Simulation summary

With LDA, we obtain for L12 Cu$_{3}$Pt a D(E) averaged from about 0.4 eV below to about 0.4 eV above E$_{F}$ of 0.413 states/eV per atom and a mixing enthalpy (reference states: Pt and Cu, both in space group Fm$\bar{3}$m) of -123.4 meV/atom.
With PBE, we obtain for rhombohedral PdCuSi$_{2}$Ge$_{2}$ in R3m, no. 160 a D(E) averaged from about 0.4 eV below to about 0.4 eV above E$_{F}$ of 0.355 states/eV per atom.
Calculations on trigonal Nb$_{2}$CN in P$\bar{3}$m1, no. 164 (ε$_{biaxial}$ = +2%, strain plane (0001)) with LDA yield a D(E) averaged from about 0.4 eV below to about 0.4 eV above E$_{F}$ of 0.427 states/eV per atom.
With PBE+D3(BJ), we obtain for P_Se (next to 2 Pt and 1 V) in monoclinic PtVSe2Te2 in Pm, #6 (on 1 of 8 sublattice sites) a D(E) averaged from about 0.4 eV below to about 0.4 eV above E$_{F}$ of 0.483 states/eV per atom, a spin polarization ratio near the Fermi energy of 41.80 %, a net spin magnetic moment per cell of 3.827 Bohr magnetons and a largest on-site spin moment of 1.058 Bohr magnetons.
With revPBE, we obtain for a Mo atom occupying a Ru lattice site (MoRu) in 6H-LiBa$_{3}$Ru$_{2}$O$_{9}$ (on 1 of 4 sublattice sites) (remark: not the ground state; doubtful) a D(E) averaged from about 0.4 eV below to about 0.4 eV above E$_{F}$ of 0.347 states/eV per atom and a spin polarization ratio near the Fermi energy of 25.17 %.
Calculations on tetragonal RuNiAl$_{2}$ in P4/mmm, no. 123 with PBE yield a D(E) averaged from about 0.4 eV below to about 0.4 eV above E$_{F}$ of 0.367 states/eV per atom.
With vdW-DF-cx, we obtain for a neutral Se vacancy (VSe) (next to 3 Ta) in trigonal TaMoS$_{2}$Se$_{2}$ in P3m1, no. 156 (simulation box of 24 atoms) (remark: doubtful) a D(E) averaged from about 0.4 eV below to about 0.4 eV above E$_{F}$ of 0.226 states/eV per atom.
Calculations on tetragonal LiFeP in P4/nmm, no. 129 with PBE+U yield a D(E) averaged from about 0.4 eV below to about 0.4 eV above E$_{F}$ of 0.447 states/eV per atom.
Calculations on trigonal ordered Sn$_{0.25}$Ge$_{1.75}$C in P3m1, no. 156 with PBEsol (remark: doubtful) yield a D(E) averaged from about 0.4 eV below to about 0.4 eV above E$_{F}$ of 0.164 states/eV per atom.
Calculations on C substituting for N (site 3 of 3) in Hf4TiN5 in R-3m (6.67% C) with PBE yield a D(E) averaged from about 0.4 eV below to about 0.4 eV above E$_{F}$ of 0.327 states/eV per atom.
Calculations on a neutral Ti vacancy (VTi) in osbornite (TiN) (simulation box of 32 atoms) with revPBE yield a D(E) averaged from about 0.4 eV below to about 0.4 eV above E$_{F}$ of 0.410 states/eV per atom.
With PBEsol, we obtain for WTi2VO8 in C222 a D(E) averaged from about 0.4 eV below to about 0.4 eV above E$_{F}$ of 0.481 states/eV per atom, a spin polarization ratio near the Fermi energy of 40.16 % and a largest on-site spin moment of 1.652 Bohr magnetons.